According to r²SCAN, the (1 0 0) surface plane of AlMnY (P4/nmm) (8.4 Å thick) (remark: doubtful: it includes the strain energy of another functional's geometry) has a surface energy of 1.44 J/m².

According to PBEsol, the (1 1 0) surface plane of AlMoTi2 (Fm-3m) (8.9 Å thick) has a work function of 4.46 eV.

At the PBE level, the (010) surface of Cd3ZnSe2Te2 (Cm) (4.4 Å film) shows a surface energy of 0.16 J/m².

According to PBEsol, the (001) surface of Co2Cu3 (Immm) (12.2 Å film) has a density of states within about 0.2 eV of the Fermi level of 0.969 states/eV per atom, a spin polarisation near the Fermi level of -65.38 % and a largest spin moment on one atom of 1.670 μB.

At the r²SCAN level, a neutral aluminum-on-antimony antisite (site 6 of 6) in ordered Ga0.375Al0.625Sb (Cm) (supercell size: 32 atoms) shows a mean outward shift of the defect site's first shell of neighbours of -0.085 Å and a largest shift of a host atom of 0.114 Å.

According to LDA, ordered BeBr0.5Cl1.5 (Cm) (remark: doubtful: it includes the strain energy of another functional's geometry) has an energy of formation of -1.53 eV per atom.

At the PBEsol level, 15R-SZn shows a lattice constant a of 3.783 Å and a lattice constant c of 46.43 Å. In the lab, it shows a = 3.82, c = 46.8 Å (15R, hexagonal axes).

At the PBE level, the (1 1 0) surface plane of Ag2CoCu (P4mm) (3.8 Å thick) (remark: doubtful: it includes the strain energy of another functional's geometry) shows a surface energy of 1.23 J/m².

According to vdW-DF-C09, AuZnP3 (C2/m) has a density of states within about 0.4 eV of the Fermi level of 0.257 states/eV per atom.

At the PBE level, the (1 1 0) surface plane of CsCl-type FeRh (8.5 Å thick) shows a work function of 4.79 eV.

According to PBEsol, Cd substituting for Ag in AgCl (R-3m) (under +2.4% of biaxial strain in the (111) plane, 6.25% Cd) has a lattice constant a of 3.942 Å, a lattice constant c of 9.158 Å, a mean distance from the doped site to its 6 nearest neighbours of 2.691 Å and a change in volume per atom of 1.322 %.

At the PBEsol level, the (11-20) surface plane of AuInTe2 (P3m1) (4.5 Å thick) shows a surface energy of 0.17 J/m².

According to PBEsol, a neutral nitrogen vacancy defect (site 2 of 3) in CHf3N3Zr (Pmm2) (supercell size: 32 atoms) has a density of states within about 0.4 eV of the Fermi level of 0.296 states/eV per atom.

At the WC level, 3R-CaSi2 shows a density of states within about 0.2 eV of the Fermi level of 0.287 states/eV per atom and a mean Fermi velocity of 4.032 10⁵ m/s.

At the optB88-vdW level, nitrogen replacing sulfur (next to 2 Mo and 1 Ti) in Mo2ReS8Ti (Pmm2) (1 out of 16) (remark: doubtful: it includes the strain energy of another functional's geometry) shows a substitution energy of 1.44 eV.

According to rVV10, the (0 0 1) surface plane of NiSi (Pmmn) (9.4 Å thick) has a density of states within about 0.2 eV of the Fermi level of 0.447 states/eV per atom.